Calculated properties

Calculations on ferroelectric LiNbO3 with SevenNet-l3i5+D3(BJ) (machine-learned potential) yield an energy relative to the R-3c structure of -31.59 meV/atom.
Calculations on Pd3Ni5Si8 (space group Cm) (+3% uniaxial strain along [001]) with PBEsol yield a density of states within about 0.4 eV of the Fermi level of 0.326 states/eV per atom.
With LDA, we obtain for Li2BiCl5 (space group I4/m) a volume of 23 Å³ per atom.
With rev-vdW-DF2, we obtain for PbTiCl6 (space group R3) (+3% (0001) biaxial strain, out-of-plane dimension fixed) an energy relative to the unstrained cell of 5.823 meV/atom and a mean in-plane stress, positive in tension of 1.077 GPa.
Calculations on Li2TaNbO6 (space group C2) ([010] axis strained uniaxially by +2%) with MACE-MPA-0+D3(BJ) (machine-learned potential) yield an energy relative to the unstrained cell of 2.555 meV/atom and a uniaxial stress, positive in tension of 3.381 GPa.
With AM05, we obtain for Rh3Cu (space group Pmmm) a density of states within about 0.2 eV of the Fermi level of 1.258 states/eV per atom and a mean Fermi velocity of 2.882 10⁵ m/s.
Measurements on NbO2 (P42/mnm) find a density of 5.9 g/cm³ (rutile type) and a = 4.846, c = 3.031 Å (rutile, high-temperature form). With PBE, we obtain for rutile NbO2 (space group P42/mnm) a density of 5.779 g/cm³, a mean distance to the nearest neighbour of 2.028 Å, a lattice constant a of 4.961 Å, a lattice constant c of 2.916 Å and a mean distance from the Nb site to its 6 nearest neighbours of 2.061 Å.
With PBE, we obtain for KTiO3 (space group P4mm) a density of states within about 0.2 eV of the Fermi level of 0.535 states/eV per atom.
Calculations on YScO3 (space group P63/mmc) (-1.5% biaxial strain in the (0001) plane) with PBE (remark: doubtful) yield a hole mass (harmonic mean over directions) of 1.421 m_e.
Calculations on Cs4PtPdC4 (space group P-3m1) with PBEsol yield a calculated smallest direct gap of 1.464 eV.
Calculations on elpasolite K2NaAlF6 (+0.75% equibiaxial strain in (111)) with PBE+D3 (remark: doubtful) yield a hole mass (harmonic mean over directions) of 4.020 m_e.
With PBEsol, we obtain for LiBO2 (space group P21/c) (remark: doubtful) a hole mass (harmonic mean over directions) of 2.140 m_e.
Calculations on MoWRu4Co2 (space group P-6m2) (-1% equibiaxial strain in (0001)) with PBE yield a lattice constant a of 2.706 Å, a lattice constant c of 17.12 Å, a density of 12.27 g/cm³, a mean distance to the nearest neighbour of 2.603 Å, a shortest distance from Co to its first shell of neighbours of 2.569 Å and a longest distance from Co to its first shell of neighbours of 2.706 Å.
Calculations on a nanosheet of Zr2WHfSe8 with rSCAN yield a work function of 5.3 eV.
With TPSS, we obtain for RuCoSi2 (space group P4/mmm) an energy of formation of -0.6 eV per atom.
Calculations on TiHfSi (space group P63/mmc) (+2.4% (0001) biaxial strain, out-of-plane dimension fixed) with PET-OMAD-S (machine-learned potential) (remark: without LO-TO splitting) yield a top optical phonon of 309 cm⁻¹.
With BLYP, we obtain for AuAgZn2 (space group Fm-3m) (+1.6% equibiaxial strain in (001)) (remark: doubtful) an energy relative to the unstrained cell of -3.035 meV/atom.
Calculations on Sn3GeSi2N8 (space group Pm) (+1.5% equibiaxial strain in (001)) with PBEsol yield a lattice constant a of 8.293 Å, a lattice constant b of 3.221 Å, a lattice constant c of 8.229 Å, a density of 5.142 g/cm³, a mean distance to the nearest neighbour of 1.838 Å and a shortest distance from Sn to its first shell of neighbours of 1.985 Å.
Calculations on NbW (space group Pm-3m) with PBE yield a density of states within about 0.2 eV of the Fermi level of 0.625 states/eV per atom, a mean Fermi velocity of 7.758 10⁵ m/s, a shear modulus (Hill average) of 77.97 GPa, a Young's modulus (Hill average) of 210.4 GPa and an energy relative to the Cmmm structure of 6.21 meV/atom.
Calculations on Sr2ZrTiO6 (space group I4/m) (+0.75% equibiaxial strain in (001)) with PBE yield an energy relative to the unstrained cell of 1.087 meV/atom and a mean in-plane stress, positive in tension of 2.033 GPa.
With PET-MAD-S 1.6 (machine-learned potential), we obtain for cubic perovskite SrNbO3 (remark: without LO-TO splitting) a top optical phonon of 639 cm⁻¹.
With PBEsol, we obtain for Fe4B3 (space group C2/c) a net moment of 0.9 μB per atom.
With PET-OMat-S (machine-learned potential), we obtain for In4Te2SeS (space group Fmm2) (+2% equibiaxial strain in (010)) an energy relative to the unstrained cell of 3.821 meV/atom and a mean in-plane stress, positive in tension of 0.957 GPa.
Calculations on KIF4 (space group I4/mcm) with PBEsol (remark: without LO-TO splitting) yield a top optical phonon of 498 cm⁻¹.
Calculations on Zr2MoRu3Si3 (space group Amm2) ([100] axis strained uniaxially by -1%) with r2SCAN yield a calculated band gap of 0.0 eV.
With r2SCAN, we obtain for Ag2Sb8O21 (space group C2/m) a volume of 12 Å³ per atom.
With PBE+D3(BJ), we obtain for ordered MoSe1.5Te0.5 (space group P3m1) (-1.6% equibiaxial strain in (0001)) a volume of 20 Å³ per atom.
Calculations on a nanosheet of WS2 (uniaxially strained in-plane by +1%, normal to a shortest lattice vector) with MACE-MPA-0+D3(BJ) (machine-learned potential) yield a lowest optical phonon at the zone centre (negative if imaginary) of 265.6 cm⁻¹.
With r2SCAN+rVV10, we obtain for HfZrSiPd (space group Pm) (keeping the HfZrSiGe lattice) a density of states within about 0.2 eV of the Fermi level of 0.705 states/eV per atom.
With PBE0, we obtain for Ba2AgSb (space group Fm-3m) (+3% (001) biaxial strain, out-of-plane dimension fixed) a calculated band gap of 0.9 eV.
With PBE, we obtain for NiAgCu2 (space group R3m) ([0001] axis strained uniaxially by -2%) a lattice constant a of 2.691 Å, a lattice constant c of 25.14 Å, a density of 9.281 g/cm³, a mean distance to the nearest neighbour of 2.544 Å, a shortest distance from Ag to its first shell of neighbours of 2.691 Å and a longest distance from Ag to its first shell of neighbours of 2.734 Å.
Calculations on a nanosheet of Sn2Ge2P2IBr (biaxial strain ε_∥ = -0.75%) with PBEsol yield a mean electron mass of 0.20 electron masses.